Calculated properties

formula & case & method & remark & result \\
\hline
H interstitial in 5:1:6 (In:Ga:Zn) amorphous In-Ga-Zn oxide & independent structural model 7 with 162 atoms & r2SCAN meta-GGA & a learned potential made the glass; not checked against measurements; the RPA puts such levels lower in energy & conduction band minimum minus the (+1/-1) transition level from the lowest formation energy over sites in each charge state (only the hydride included for -1) -1.20 eV \\
an O vacancy in amorphous InGaZnO4 & 168-atom sample no. 2 & HSE06 hybrid DFT & a learned potential made the glass; not checked against measurements; the RPA puts such levels lower in energy & depth of the thermodynamic transition level ε(+2/0) below the CBM, using the most stable site for each charge -0.25 eV \\
N on O's site in amorphous In-Ga-Zn oxide (In:Ga:Zn = 2:2:1) & at an O site originally bonded to Ga at 1.86 Å, In at 2.09 Å, In at 2.23 Å & HSE06 (relaxed in HSE06) & a learned potential made the glass; not checked against measurements, and a related check on crystals missed; one site in one model & E$_{CBM}$ - E(0/1-) 0.80 eV; E(0/1-) - E$_{VBM}$ 1.99 eV \\
fluorine substituting for oxygen in amorphous indium gallium zinc oxide (In:Ga:Zn = 2:3:1) & O site, originally CN = 3 with r(O–Ga) = 1.86, 1.87 Å and r(O–In) = 2.30 Å & DD-PBE0 & a learned potential made the glass; not checked against measurements; one site in one model & E$_{CBM}$ - E(1+/1-) -0.16 eV \\